DFT results

polar o-ZrO2 with 6.25% of the cations replaced by Ge, zero external stress, one Zr30Ge2O64 SQS supercell, one domain, index 1 for the long axis and 3 for the polar axis, pointing along P relative to fluorite; DFT (PBEsol) (remark: not checked against measurements); stiffness matrix element C11: 304 GPa; stiffness matrix element C22: 360 GPa; stiffness matrix element C33: 367 GPa; stiffness matrix element C23: 128 GPa; stiffness matrix element C13: 99 GPa; stiffness matrix element C12: 119 GPa
wurtzite GaN with In on 33.3% of the cation sites, (0001) film at +2% biaxial strain, one quasi-random Ga32In16N48 cell, single domain; DFT (r2SCAN) (remark: not checked against measurements); stiffness matrix element C11: 273 GPa; stiffness matrix element C12: 98 GPa; stiffness matrix element C13: 89 GPa; stiffness matrix element C33: 287 GPa; stiffness matrix element C44: 80 GPa